First-principles data

Within GGA-PBEsol, Zr diffusion within the Σ5 symmetric tilt grain boundary with (210) boundary plane and [001] tilt axis in fcc Cu (remark: the same calculation in r2SCAN missed its lab check; may depend on the cell's width) is found to have a Zr_Cu–V_Cu pair migration barrier along [1-20] of 2.12 eV and an energy barrier for Zr interstitial or interstitialcy migration along [001] of 1.47 eV.